Computed values

formula  symmetry  method  result
Ta-Nb-Mn compound TaNb2Mn9  R-3m  DFT (r2SCAN)  size of the Nb NMR quadrupolar coupling CQ 13.5 MHz; maximum niobium nuclear quadrupole resonance (NQR) frequency 2.12 MHz
Ba2ZnGe2O7  P-421m  DFT (r2SCAN)  size of the Zn NMR quadrupolar coupling CQ 12.9 MHz; maximum zinc nuclear quadrupole resonance (NQR) frequency 3.87 MHz; Ge-site Vzz 8.75 ×10²¹ V/m²; (Vxx − Vyy)/Vzz at the Ge site 0.74; size of the Ge NMR quadrupolar coupling CQ 41.5 MHz; maximum germanium nuclear quadrupole resonance (NQR) frequency 6.60 MHz
SrCa2Al6  P6/mmm  DFT (r2SCAN)  size of the Ca NMR quadrupolar coupling CQ 0.302 MHz; maximum calcium nuclear quadrupole resonance (NQR) frequency 0.065 MHz; Al-site Vzz 2.88 ×10²¹ V/m²; (Vxx − Vyy)/Vzz at the Al site 0.27; size of the Al NMR quadrupolar coupling CQ 10.2 MHz; maximum aluminum nuclear quadrupole resonance (NQR) frequency 3.02 MHz
Sr2TcO3N  Cmcm  DFT (r2SCAN)  size of the Tc NMR quadrupolar coupling CQ 28.9 MHz; maximum technetium nuclear quadrupole resonance (NQR) frequency 4.74 MHz; N-site Vzz 3.23 ×10²¹ V/m²; (Vxx − Vyy)/Vzz at the N site 0.91; size of the N NMR quadrupolar coupling CQ 1.60 MHz; maximum nitrogen nuclear quadrupole resonance (NQR) frequency 1.56 MHz